DFT results

The (100) surface of Co3PtPd2 in C2/m (21.9 Å film) was studied in r2SCAN meta-GGA, where its net magnetic moment equals 1.18 μB per atom.
The (110) face of rubidium potassium manganese fluoride RbKMnF6 in F-43m (t_film = 5.9 Å) was studied in GGA-PBEsol, where its net magnetic moment equals 0.33 μB per atom.
Within r2SCAN meta-GGA, Y2V2O7 in C2/m is found to have a net magnetic moment of 0.18 μB per atom.
the samarium thallium sulfide SmTlS2 in R-3m was studied in GGA-PBEsol, where its net magnetic moment equals 1.26 μB per atom.
Within r2SCAN meta-GGA, the nickel gold carbide Ni3AuC in R-3m is found to have a net magnetic moment of 0.18 μB per atom.
Within PBEsol+SOC, the cobalt nitride Co8N in Fm-3m is found to have a net magnetic moment of 1.21 μB per atom.
Rh2CoNi5Ag4 in P1 was studied in HSE06 hybrid DFT, where its net magnetic moment equals 0.65 μB per atom.
Within r2SCAN meta-GGA, a slab cut parallel to the (001) plane of FeNi2 intermetallic (roughly 9 Å in thickness, outermost Fe sites occupied by Pt) is found to have a net magnetic moment of 1.16 μB per atom.